Crystal & Symmetry & Case & Method & Remark & E_surf [J/m^2] \\
\hline
B1 Ga15 N16(211) surface & No. 229 & - & r²SCAN & perhaps lowered by a distortion & 0.9 \\
As1 Ga1 O4(011) surface & No. 20 & - & r²SCAN & - & 0.8 \\
As1 N9(011) surface & No. 14 & - & r2SCAN+rVV10 & - & 0.1 \\
Al3 C1 Ge1 N3(100) surface & No. 6 & - & r²SCAN & - & 2.9 \\
Ca2 Hg1 S4 Zn1(102) surface & No. 121 & - & r²SCAN & - & 0.4 \\
Ga1 Mg1 O4 Sc1(112̄0) surface & No. 160 & - & r²SCAN & - & 1.4 \\
As1 S1 Sc2(101̄4) surface & No. 166 & - & DFT-LDA & - & 0.8 \\
ScRhSb & Pnma & (100) surface & r²SCAN & perhaps lowered by a distortion & 1.1 \\
Ruddlesden–Popper Ba₃Zr₂O₇(001) surface & - & - & r²SCAN & - & 0.6 \\
Al24 Sc1 Ti7(212) surface & No. 123 & - & r²SCAN & - & 1.8 \\
Ag1 F5 Zn2(010) surface & No. 63 & - & r2SCAN+rVV10 & - & 0.6 \\
Cu8 Ga7 O16 Sb1(111) surface & No. 1 & - & r²SCAN & may be polar & 0.8 \\
Se3 Th2(201) surface & No. 62 & - & r²SCAN & - & 0.8 \\
Fe3AlSi2 & P-3m1 & (10-13) surface, no spin & r²SCAN & - & 2.7 \\
ordered Mg₀.₈Cd₀.₂S(112̄0) surface & No. 160 & - & r²SCAN & - & 0.6 \\
As1 Co1 Zr2(012) surface & No. 11 & - & r²SCAN & - & 1.5 \\
As2 O8 Pb1 Sr2(011̄5) surface & No. 166 & - & GGA-PBEsol & - & 0.6 \\
Ba3 Sn5(111) surface & No. 63 & - & r²SCAN & - & 0.5 \\
Ni6 Pt5(11̄2) surface & No. 1 & spin polarization neglected & r²SCAN & - & 1.9 \\
Ba2La2O5 & Pnma & (100) surface & r²SCAN & - & 0.8 \\
ordered TiGe₀.₅Si₁.₅(012) surface & No. 59 & - & r²SCAN & - & 1.5 \\
H3 I1 Sr2(101̄2) surface & No. 164 & - & r2SCAN+rVV10 & - & 0.5 \\
fluorite-type PtAl₂(331) surface & - & - & r²SCAN & - & 1.5 \\
Bi16 In1 Mg7 O48(113) surface & No. 69 & - & r²SCAN & - & 1.4 \\
Co2 Se13 Ta4(201̄) surface & No. 12 & spin polarization neglected & r2SCAN+rVV10 & - & 0.2 \\
Cu4 Mn1 Te4(213) surface & No. 121 & - & r2SCAN+rVV10 & - & 0.5 \\
L12 Pt₃Zn(211) surface & - & - & r²SCAN & - & 1.8 \\
Sb1 Se1 Th1(110) surface & No. 129 & - & r²SCAN & - & 0.6 \\
Ge3 O8 Zn2(210) surface & No. 212 & - & r²SCAN & - & 1.2 \\
Pd4 Si1(021) surface & No. 65 & - & r²SCAN & - & 1.5 \\
cinnabar-type HgSe(101̄2) surface & No. 154 & - & r²SCAN & - & 0.2 \\
Cu1 N2 Zr4(001) surface & No. 63 & - & r²SCAN & - & 2.2 \\